First-principles data

With vdW-DF3-opt1, we obtain for Ba5Ca3Cd2 (P1) (remark: doubtful: it includes the strain energy of another functional's geometry) an energy relative to the composition-weighted average of Ca4Cd and Ba4Cd in their I4/m forms of 21.26 meV atom⁻¹.